First-principles data

When Ba2 Ga1 Sc1 Te5 (Cmc2_1) is calculated with r2SCAN+rVV10, the distance to the next valence band is 0.00 eV.

When K2HgF5 (C2/c) is calculated with r2SCAN shifted to the HSE06 gap, the theoretical onset above band gap is 0.07 eV, the onset of direct absorption at 10 per μm is 2.21 eV, the direct absorption at 589 nm is 0.78 per μm and the efficiency of an ideal solar cell 0.5 μm thick by direct absorption is 17.9 %.

We ran DFT (r2SCAN) on Co1 Ga1 Sn2 Te1 (P4/mmm) and found that its band centre from the Fermi level (filled shells, Sn 5s) is -6.96 eV, its electrons per atom (filled shells, Sn 5p) is 2.2, its band centre from the Fermi level (filled shells, Sn 5p) is -3.48 eV, its electrons per atom (filled shells, Te 5s) is 1.8, its band centre from the Fermi level (filled shells, Te 5s) is -10.92 eV and its electrons per atom (filled shells, Te 5p) is 4.4.

When Cu3 Sc1 Zr2 (P4/mmm) is calculated with DFT (r2SCAN), the log moment slope with log volume is 0.21 and the hydrostatic bulk modulus is 113 GPa.

We ran r2SCAN + spin-orbit coupling on Au1 Co1 O2 (R-3m) and found that its valence spin splitting is 0.00 meV, its valence spin splitting coefficient α is 0.00 eV Å, its conduction spin splitting is 0.00 meV and its conduction spin splitting coefficient α is 0.00 eV Å.

We ran DFT (r2SCAN) on HfTi2AgN (P4/mmm) and found that its permittivity at 633 nm (ε1) is 3.6 and its permittivity at 633 nm (ε2) is 20.

When In2 Mg7 Pd2 (Immm) is calculated with DFT (r2SCAN), the plasma frequency is 6.00 eV, the rms Fermi velocity is 10.1 ×10⁵ m/s, the resistivity times mean free path is 14.2 ×10⁻¹⁶ Ω m², the lowest plasma frequency is 5.55 eV, the highest plasma frequency is 6.49 eV and the resistivity times mean free path along best axis is 12.2 ×10⁻¹⁶ Ω m².

When Be2 F6 Na1 Tl1 (C2/c) is calculated with r2SCAN shifted to the HSE06 gap, the onset of direct absorption at 1 per μm is 6.79 eV, the theoretical onset above band gap is 0.25 eV, the onset of direct absorption at 10 per μm is 6.99 eV, the direct absorption at 589 nm is 0.00 per μm and the efficiency of an ideal solar cell 0.5 μm thick by direct absorption is 0.0 %.